With HSE06, we obtain for C₁₀H₂₂Cl₄Cu₂N₂ (P2₁/c) a theoretical band gap of 4.53 eV.
Calculations on AuNZr₃ (Pm3̄m) with r2SCAN yield a theoretical band gap of 0.00 eV.
With HSE06, we obtain for AuLaO₃Sr (Cmcm) a theoretical band gap of 3.36 eV.
With r2SCAN, we obtain for CoLa₂Sr (P3̄m1) a theoretical band gap of 0.00 eV.
With r2SCAN+rVV10, we obtain for Fr2YInBr6 (Fm-3m) a theoretical band gap of 2.97 eV.
With r2SCAN, we obtain for AlNi₄Sc₂Si₃ (P4̄m2) a theoretical band gap of 0.00 eV.
With r2SCAN+U+rVV10, we obtain for Cl₁₀Cr₃K₄ (I4/mmm) a theoretical band gap of 0.00 eV.
With HSE06, we obtain for BaFeSi4O10 (P4/ncc) a theoretical band gap of 4.22 eV.
With HSE06, we obtain for Mg4HgS5 (R3m) a theoretical band gap of 2.28 eV.
With HSE06, we obtain for Br₂FSm (R3m) (remark: 4f levels left out) a theoretical band gap of 4.82 eV.
With HSE06, we obtain for Na₅Ni₆O₁₂ (P1) a theoretical band gap of 1.92 eV.
Calculations on Bi₃HfNbO₉ (P2₁) with HSE06 yield a theoretical band gap of 4.13 eV.